DFT results

formula; case; functional; remark; IAO atomic charge of oxygen in the electronic ground state [e]
Si0.75Ge0.25(001)/SiO2 heterostructure with the Si0.75Ge0.25 epitaxially strained to Si; "O atom (bonded to 2 Si at 1.61 Å with an angle of 157°; 3.5 Å from the defect's centre; 2.2 Å into the amorphous SiO2 from the interface) at a Si dangling bond (backed by three Si) with As in place of the Si (charge 0; 0.6 Å into the Si0.75Ge0.25 from the interface) in a stack"; hybrid DFT (HSE06); "one small model of the interface; the alloy is an ordered stand-in"; -0.92